Simulation summary

Within a learned potential, on a structure that it relaxed and DFT didn't, cubic spinel ZnGa₂O₄ (partner: Ni(111)) is found to have a work of adhesion to Ni(111) from a machine-learning potential (structure relaxed with the potential, not with DFT) of 1.27 J/m², a wetting ratio with Ni(111) from a machine-learned potential (structure relaxed with that potential, not with DFT) of 0.27 and a specific interfacial energy with the (111) face of nickel from an ML force field (geometry optimised by the force field rather than DFT) of 2.67 J/m².